Simulation summary

Compound, Symmetry, Functional, Result
trigonal PbBiInCl6, No. 163, r²SCAN+rVV10, electron effective mass 0.67 m_0
hexagonal HfNi2As, No. 194, r²SCAN, n(As 4p) per atom summed over filled states 3.9; E_F-referenced center of mass of the occupied As 4p partial DOS -4.97 eV
monoclinic Sr2CeCrO6, No. 14, r²SCAN+U, principal component of the electric field gradient at the strontium site -3.89 ×10²¹ V/m²; quadrupole asymmetry parameter for strontium 0.66; Sr quadrupolar coupling magnitude 28.7 MHz; highest nuclear quadrupole resonance frequency of strontium 4.60 MHz; principal component of the electric field gradient at the chromium site -8.23 ×10²¹ V/m²; quadrupole asymmetry parameter for chromium 0.07
CuUCl6, C2/m, r²SCAN+U+rVV10, atomic volume 25 Å^3/atom